the aqueous cleavage of the Ti-N bond of Ti(OH)3-NHTi(OH)3 (a cluster model of the oxidised surface of a nitride of Ti) by water, 3 further explicit waters, in pure water, hydrolysis / LC-ωPBE-D3(BJ)/SMD//B3LYP-D4 (remark: this method missed its lab check; includes the metal's uptake of water; the metal may hold too few waters; forms with a further bridge, which can be much lower, were left out) / Gibbs energy of the reactant complex relative to the separated reactants (25 °C): -16.6 kJ/mol / Gibbs energy of the transition state relative to the separated reactants (Ti-N breaks, 25 °C): 5.3 kJ/mol / Gibbs energy of the product complex relative to the separated reactants (25 °C): -77.8 kJ/mol
OH⁻-induced splitting of Si(OSiH3)(OH)2-OSiH3 (SiO2 model cluster) at its Si–O bond under aqueous conditions, without additional explicit water molecules, etchant 1 mol L⁻¹, associative route / ωB97M-V/SMD//B3LYP-D4 (remark: this method missed its lab check; with so few waters the separated reactants lie too high, so the etchant seems too reactive) / Gibbs energy of the reactant complex relative to the separated reactants (25 °C): -54.6 kJ/mol / Gibbs energy of the first transition state relative to the separated reactants (Si-O forms and H transfer, 25 °C): 1.3 kJ/mol / Gibbs energy of the intermediate relative to the separated reactants (adduct, 25 °C): -51.7 kJ/mol / Gibbs energy of the second transition state relative to the separated reactants (Si-O breaks, 25 °C): -24.9 kJ/mol / Gibbs energy of the product complex relative to the separated reactants (25 °C): -47.1 kJ/mol
aqueous cleavage of the In-O bond of In(OH)2(H2O)-OZn(OH)(H2O)2 (a cluster model of an oxide of In, Ga, Zn or Sn, such as IGZO or ITO) by acid hydrolysis with H3O⁺, with 3 extra water molecules treated explicitly, 1 mol L⁻¹ etchant, via hydrolysis / PBE0-D3(BJ)/SMD//B3LYP-D4 (remark: this method missed its lab check; includes the metal's uptake of water; the metal may hold too few waters; forms with a further bridge, which can be much lower, were left out) / Gibbs energy of the reactant complex relative to the separated reactants (25 °C): -41.4 kJ/mol / Gibbs energy of the transition state relative to the separated reactants (In-O breaks and H transfer, 25 °C): -10.8 kJ/mol
the aqueous cleavage of the Si-O bond of Si(OSiH3)2Cl-OSiH3 (a cluster model of SiO2) by water (helped by H3PO4), 3 further explicit waters, etchant at 1 mol/L, associative path / ωB97M-V/SMD//B3LYP-D4 (remark: this method missed its lab check) / Gibbs energy of the reactant complex relative to the separated reactants (25 °C): 30.5 kJ/mol / Gibbs energy of the second intermediate relative to the separated reactants (adduct, 25 °C): 45.5 kJ/mol / Gibbs energy of the third transition state relative to the separated reactants (Si-O breaks, 25 °C): 56.7 kJ/mol
Zr-O bond-breaking step in wet etching of ZrO2 (modeled by the ZrF3-OZr(OH)3 cluster) by liquid water, hydrolysis in pure water, 3 additional explicit water molecules / ωB97M-V/SMD//B3LYP-D4 (remark: this method missed its lab check; includes the metal's uptake of water; the metal may hold too few waters; forms with a further bridge, which can be much lower, were left out) / Gibbs energy of the reactant complex relative to the separated reactants (25 °C): -113.2 kJ/mol / Gibbs energy of the transition state relative to the separated reactants (Zr-O breaks, 25 °C): -62.6 kJ/mol
Sn-N bond-breaking reaction in wet etching of an oxidized tin nitride surface (modeled as the cluster SnF3-NHSn(OH)3) by aqueous HF, plus 3 explicit H2O, etchant conc. 1 M, route beginning with attachment of the incoming group to the metal / LC-ωPBE-D3(BJ)/SMD//B3LYP-D4 (remark: this method missed its lab check; includes the metal's uptake of water; the metal may hold too few waters; forms with a further bridge, which can be much lower, were left out) / Gibbs energy of the reactant complex relative to the separated reactants (25 °C): -153.1 kJ/mol / Gibbs energy of the first transition state relative to the separated reactants (Sn-F forms and 2 H transfers, 25 °C): -86.6 kJ/mol / Gibbs energy of the intermediate relative to the separated reactants (with the bond whole and a new group other than water on the metal, 25 °C): -190.6 kJ/mol / Gibbs energy of the product complex relative to the separated reactants (25 °C): -200.0 kJ/mol
aqueous Ga-O scission with H2O2 as the etching species (no O-O cleavage, Ga(OH)F(H2O)-OGa(OH)2(H2O) cluster for Ga2O3), plus 3 explicit H2O, etchant conc. 1 M, route beginning with attachment of the incoming group to the metal / ωB97M-V/C-PCM//B3LYP-D4 (remark: this method missed its lab check; includes the metal's uptake of water; the metal may hold too few waters; forms with a further bridge, which can be much lower, were left out) / Gibbs energy of the reactant complex relative to the separated reactants (25 °C): -26.6 kJ/mol / Gibbs energy of the first transition state relative to the separated reactants (Ga-O forms, 25 °C): -5.2 kJ/mol / Gibbs energy of the first intermediate relative to the separated reactants (with the bond whole and a new group other than water on the metal, 25 °C): -19.7 kJ/mol / Gibbs energy of the second transition state relative to the separated reactants (2 H transfers, 25 °C): 12.6 kJ/mol / Gibbs energy of the second intermediate relative to the separated reactants (with the bond whole and a new group other than water on the metal, 25 °C): -31.8 kJ/mol / Gibbs energy of the third transition state relative to the separated reactants (Ga-O breaks and H transfer, 25 °C): 11.6 kJ/mol
the aqueous cleavage of the Hf-N bond of Hf(OH)3-NHHf(OH)3 (a cluster model of the oxidised surface of a nitride of Hf) by acid hydrolysis with H3O⁺, 3 further explicit waters, etchant at 1 mol/L, hydrolysis / ωB97M-V/C-PCM//B3LYP-D4 (remark: this method missed its lab check; includes the metal's uptake of water; the metal may hold too few waters; forms with a further bridge, which can be much lower, were left out) / Gibbs energy of the reactant complex relative to the separated reactants (25 °C): -238.8 kJ/mol
Sn–O bond-breaking reaction of HF with the Sn(CH3)2(OH)-OSn(OH)2CH3 cluster (Sn-oxo photoresist model) in water, plus 3 explicit H2O, etchant conc. 1 M, route beginning with attachment of the incoming group to the metal / ωB97M-V/SMD//B3LYP-D4 (remark: this method missed its lab check; includes the metal's uptake of water; the metal may hold too few waters; forms with a further bridge, which can be much lower, were left out) / Gibbs energy of the reactant complex relative to the separated reactants (25 °C): -18.7 kJ/mol / Gibbs energy of the first transition state relative to the separated reactants (Sn-F forms and 3 H transfers, 25 °C): -0.1 kJ/mol / Gibbs energy of the first intermediate relative to the separated reactants (with the bond whole and a new group other than water on the metal, 25 °C): -36.0 kJ/mol / Gibbs energy of the second transition state relative to the separated reactants (2 H transfers, 25 °C): -7.4 kJ/mol / Gibbs energy of the second intermediate relative to the separated reactants (with the bond whole and a new group other than water on the metal, 25 °C): -38.1 kJ/mol / Gibbs energy of the product complex relative to the separated reactants (25 °C): -24.9 kJ/mol
aqueous oxidation of the Si-H bond of Si(OH)-H on an edge of a ten-atom cage cut from silicon and capped with H, as on a (100) face (a cluster model of silicon) by ClO⁻, extra explicit H2O: 3, etchant: 1 mol/L, reaction type: multistep oxidation / LC-ωPBE-D3(BJ)/SMD//B3LYP-D4 (remark: this method missed its lab check) / Gibbs energy of the reactant complex relative to the separated reactants (25 °C): 19.0 kJ/mol / Gibbs energy of the first transition state relative to the separated reactants (Si-O forms, 25 °C): 35.6 kJ/mol / Gibbs energy of the intermediate relative to the separated reactants (adduct, 25 °C): 33.0 kJ/mol / Gibbs energy of the second transition state relative to the separated reactants (H-O forms, Si-H breaks and O-Cl breaks, 25 °C): 91.9 kJ/mol / Gibbs energy of the product complex relative to the separated reactants (25 °C): -402.0 kJ/mol
reaction in which HF, acting with the H3O⁺ cation, splits the Sc–O bond of Sc(OH)2(H2O)–OSi(OH)3 (a cluster model of scandium silicate) in water, microsolvated by 3 additional H2O, c(preassociated etchant) = 1 mol/L, entering ligand first adds to the metal center / r²SCAN-D4/SMD//B3LYP-D4 (remark: this method missed its lab check; includes the metal's uptake of water; the metal may hold too few waters; forms with a further bridge, which can be much lower, were left out) / Gibbs energy of the reactant complex relative to the separated reactants (25 °C): -118.3 kJ/mol / Gibbs energy of the first transition state relative to the separated reactants (Sc-F forms, 25 °C): -91.1 kJ/mol / Gibbs energy of the first intermediate relative to the separated reactants (with the bond whole and a new group other than water on the metal, 25 °C): -143.7 kJ/mol / Gibbs energy of the second transition state relative to the separated reactants (2 H transfers, 25 °C): -111.3 kJ/mol / Gibbs energy of the second intermediate relative to the separated reactants (with the bond whole and a new group other than water on the metal, 25 °C): -119.0 kJ/mol / Gibbs energy of the third transition state relative to the separated reactants (Sc-O breaks, 25 °C): -94.6 kJ/mol
the aqueous cleavage of the Si-O bond of Si(OH)2F-OSi(OH)3 (a cluster model of SiO2) by HF2⁻, 1 further explicit water, etchant at 1 mol/L, associative path / LC-ωPBE-D3(BJ)/SMD//B3LYP-D4 (remark: this method missed its lab check; with so few waters the separated reactants lie too high, so the etchant seems too reactive) / Gibbs energy of the reactant complex relative to the separated reactants (25 °C): -2.4 kJ/mol / Gibbs energy of the first transition state relative to the separated reactants (Si-F forms, 25 °C): 23.7 kJ/mol / Gibbs energy of the intermediate relative to the separated reactants (adduct, 25 °C): 5.7 kJ/mol / Gibbs energy of the second transition state relative to the separated reactants (Si-O breaks and H transfer, 25 °C): 38.3 kJ/mol / Gibbs energy of the product complex relative to the separated reactants (25 °C): -9.3 kJ/mol
the aqueous cleavage of the Ge-Ge bond of Ge(GeH3)(OH)2-GeH3 (a cluster model of germanium) by water, 1 further explicit water, in pure water, direct path with no adduct / ωB97M-V/C-PCM//B3LYP-D4 (remark: this method missed its lab check) / Gibbs energy of the reactant complex relative to the separated reactants (25 °C): 12.4 kJ/mol / Gibbs energy of the transition state relative to the separated reactants (Ge-O forms, Ge-Ge breaks and H transfer, 25 °C): 153.2 kJ/mol / Gibbs energy of the product complex relative to the separated reactants (25 °C): 15.7 kJ/mol
Si–N bond cleavage by aqueous H2F3⁻ in the silicon nitride cluster model Si(NHSiH3)(NH2)2-NH2, 3 additional explicit H₂O, etchant at 1 mol L⁻¹, associative reaction path / PBE0-D3(BJ)/SMD//B3LYP-D4 (remark: this method missed its lab check) / Gibbs energy of the reactant complex relative to the separated reactants (25 °C): -9.1 kJ/mol / Gibbs energy of the first transition state relative to the separated reactants (Si-F forms, 25 °C): 20.3 kJ/mol / Gibbs energy of the first intermediate relative to the separated reactants (adduct, 25 °C): -43.8 kJ/mol / Gibbs energy of the second intermediate relative to the separated reactants (adduct, 25 °C): -43.3 kJ/mol / Gibbs energy of the second transition state relative to the separated reactants (Si-N breaks and H transfer, 25 °C): -16.3 kJ/mol / Gibbs energy of the product complex relative to the separated reactants (25 °C): -95.4 kJ/mol
aqueous-phase hydrolysis of the W-O linkage by H3O⁺ in the WO2(OH)-OWO2OH cluster representing WO3, microsolvated with 1 extra H2O, 1 mol·L⁻¹ etchant, hydrolysis mechanism / r²SCAN-D4/SMD//B3LYP-D4 (remark: this method missed its lab check; includes the metal's uptake of water; the metal may hold too few waters; with so few waters the separated reactants lie too high, so the etchant seems too reactive; forms with a further bridge, which can be much lower, were left out) / Gibbs energy of the reactant complex relative to the separated reactants (25 °C): 4.1 kJ/mol / Gibbs energy of the product complex relative to the separated reactants (25 °C): 39.3 kJ/mol
Si-O bond cleavage in the Si(OH)3-OC(O)CH3 cluster model of deposited SiO2 by the OH⁻ anion in aqueous solution, 3 additional explicit H₂O, etchant at 1 mol L⁻¹, associative reaction path / ωB97M-V/SMD//B3LYP-D4 (remark: this method missed its lab check) / Gibbs energy of the reactant complex relative to the separated reactants (25 °C): -21.0 kJ/mol / Gibbs energy of the first transition state relative to the separated reactants (Si-O forms and 2 H transfers, 25 °C): 30.0 kJ/mol / Gibbs energy of the intermediate relative to the separated reactants (adduct, 25 °C): -29.9 kJ/mol / Gibbs energy of the second transition state relative to the separated reactants (Si-O breaks, 25 °C): -25.0 kJ/mol / Gibbs energy of the product complex relative to the separated reactants (25 °C): -67.3 kJ/mol
SiO2 cluster model, Si4O6 cage with H at the other corners: Si-O cleavage at the Si(OH)-O corner by aqueous HF, 3 additional explicit H₂O, etchant at 1 mol L⁻¹, associative reaction path / ωB97M-V/C-PCM//B3LYP-D4 (remark: this method missed its lab check) / Gibbs energy of the reactant complex relative to the separated reactants (25 °C): 26.2 kJ/mol
the aqueous cleavage of the Si-N bond of SiF3-N(SiH3)2 (a cluster model of silicon nitride) by acid hydrolysis with H3O⁺, 6 further explicit waters, etchant at 1 mol/L, associative path / ωB97M-V/C-PCM//B3LYP-D4 (remark: this method missed its lab check; probably too high, as the hydronium must stay beside the bond) / Gibbs energy of the reactant complex relative to the separated reactants (25 °C): 39.1 kJ/mol / Gibbs energy of the first transition state relative to the separated reactants (Si-O forms, 25 °C): 48.9 kJ/mol / Gibbs energy of the first intermediate relative to the separated reactants (adduct, 25 °C): 40.9 kJ/mol / Gibbs energy of the second intermediate relative to the separated reactants (adduct, 25 °C): 52.4 kJ/mol / Gibbs energy of the third transition state relative to the separated reactants (H transfer, 25 °C): 48.6 kJ/mol / Gibbs energy of the third intermediate relative to the separated reactants (adduct, 25 °C): 21.3 kJ/mol
wet step in which aqueous HF2⁻ breaks the Sn-O bond of Sn(CH3)(OH)2-OSn(OH)2CH3 (tin-oxo resist cluster model), plus 3 explicit H2O, etchant conc. 1 M, route beginning with attachment of the incoming group to the metal / ωB97M-V/C-PCM//B3LYP-D4 (remark: this method missed its lab check; includes the metal's uptake of water; the metal may hold too few waters; forms with a further bridge, which can be much lower, were left out) / Gibbs energy of the reactant complex relative to the separated reactants (25 °C): -16.2 kJ/mol / Gibbs energy of the first intermediate relative to the separated reactants (with the bond whole and a new group other than water on the metal, 25 °C): -44.5 kJ/mol / Gibbs energy of the second transition state relative to the separated reactants (Sn-F forms, 25 °C): -23.1 kJ/mol / Gibbs energy of the second intermediate relative to the separated reactants (with the bond whole and a new group other than water on the metal, 25 °C): -80.6 kJ/mol / Gibbs energy of the third transition state relative to the separated reactants (Sn-O breaks, 25 °C): -46.5 kJ/mol / Gibbs energy of the product complex relative to the separated reactants (25 °C): -57.0 kJ/mol
the aqueous cleavage of the Si-N bond of SiF3-N(CH3)2 (a cluster model of SiCN) by F⁻, 3 further explicit waters, etchant at 1 mol/L, associative path / PBE0-D3(BJ)/SMD//B3LYP-D4 (remark: this method missed its lab check) / Gibbs energy of the reactant complex relative to the separated reactants (25 °C): 40.0 kJ/mol / Gibbs energy of the first intermediate relative to the separated reactants (adduct, 25 °C): -5.7 kJ/mol / Gibbs energy of the second intermediate relative to the separated reactants (adduct, 25 °C): 23.0 kJ/mol / Gibbs energy of the third intermediate relative to the separated reactants (adduct, 25 °C): -63.9 kJ/mol / Gibbs energy of the fourth transition state relative to the separated reactants (Si-N breaks, 25 °C): -32.1 kJ/mol / Gibbs energy of the product complex relative to the separated reactants (25 °C): -68.8 kJ/mol
the aqueous cleavage of the Si-H bond of SiH2(OH)-H by water, 3 further explicit waters, in pure water, associative path / r²SCAN-D4/SMD//B3LYP-D4 (remark: this method missed its lab check) / Gibbs energy of the reactant complex relative to the separated reactants (25 °C): 7.6 kJ/mol / Gibbs energy of the intermediate relative to the separated reactants (adduct, 25 °C): 79.5 kJ/mol / Gibbs energy of the second transition state relative to the separated reactants (Si-H breaks and H transfer, 25 °C): 81.3 kJ/mol / Gibbs energy of the product complex relative to the separated reactants (25 °C): -77.8 kJ/mol
Si–Si bond oxidation in Si(SiH3)2F-SiH3 (Si cluster model) by aqueous ClO⁻, extra explicit H2O: 3, etchant: 1 mol/L, reaction type: multistep oxidation / PBE0-D3(BJ)/SMD//B3LYP-D4 (remark: this method missed its lab check) / Gibbs energy of the reactant complex relative to the separated reactants (25 °C): 38.0 kJ/mol / Gibbs energy of the intermediate relative to the separated reactants (adduct, 25 °C): 10.4 kJ/mol / Gibbs energy of the second transition state relative to the separated reactants (Si-O forms, Si-Si breaks and O-Cl breaks, 25 °C): 30.7 kJ/mol / Gibbs energy of the product complex relative to the separated reactants (25 °C): -457.3 kJ/mol
bond-breaking attack of HF with H3O⁺ on the Si–Si bond of the Si model cluster SiF3-SiH3 in water, 3 additional explicit water molecules, 1 M preassociated etchant, associative pathway / ωB97M-V/C-PCM//B3LYP-D4 (remark: this method missed its lab check) / Gibbs energy of the reactant complex relative to the separated reactants (25 °C): 37.5 kJ/mol / Gibbs energy of the first transition state relative to the separated reactants (Si-F forms and H transfer, 25 °C): 51.3 kJ/mol / Gibbs energy of the intermediate relative to the separated reactants (adduct, 25 °C): 66.6 kJ/mol / Gibbs energy of the second transition state relative to the separated reactants (Si-Si breaks and H transfer, 25 °C): 163.9 kJ/mol / Gibbs energy of the product complex relative to the separated reactants (25 °C): -68.4 kJ/mol
combined attack of H3PO4 and H3O⁺ on a Si(OH)3-OSi(OH)3 cluster representing SiO2 with Si–O bond rupture in aqueous medium, 3 additional explicit water molecules, 1 M preassociated etchant, associative pathway / ωB97M-V/SMD//B3LYP-D4 (remark: this method missed its lab check) / Gibbs energy of the reactant complex relative to the separated reactants (25 °C): 17.9 kJ/mol / Gibbs energy of the first transition state relative to the separated reactants (Si-O forms and H transfer, 25 °C): 69.4 kJ/mol / Gibbs energy of the intermediate relative to the separated reactants (adduct, 25 °C): 38.4 kJ/mol / Gibbs energy of the second transition state relative to the separated reactants (Si-O breaks and 2 H transfers, 25 °C): 73.3 kJ/mol / Gibbs energy of the product complex relative to the separated reactants (25 °C): 36.5 kJ/mol